First-principles data

tetragonal Mo2CaO4 (100) surface (space group I-4m2, #119)
functional: band alignment (HSE06, as a correction to r²SCAN)
HSE06 CBO vs. InP: -0.22 eV
Ev(InP) − Ev at the HSE06 level: 0.64 eV
minimum carrier injection barrier from InP at the lowest-energy surface in HSE06: -0.22 eV

fresnoite (TiBa2Si2O8), (210) facet
functional: band alignment (HSE06, as a correction to r²SCAN)
remark: from the mean of two faces 2.0 eV apart; about 0.8 eV more on a face of like energy; a learned potential puts a cut that couldn't be used 0.43 J/m² lower
HSE06 CBO vs. InP: 2.65 eV

monoclinic SnHfO4 (111) surface (space group P2/c, #13), against: InP
functional: band alignment (HSE06, as a correction to r²SCAN)
remark: about 0.3 eV more on a face of like energy
HSE06 CBO vs. InP: 0.83 eV
minimum carrier injection barrier from InP at the lowest-energy surface in HSE06: 0.83 eV

monoclinic WZn2O4 (010) surface (space group C2/c, #15)
functional: band alignment (HSE06, as a correction to r²SCAN+U)
HSE06 CBO vs. InP: 0.19 eV
Ev(InP) − Ev at the HSE06 level: 0.34 eV
minimum carrier injection barrier from InP at the lowest-energy surface in HSE06: 0.19 eV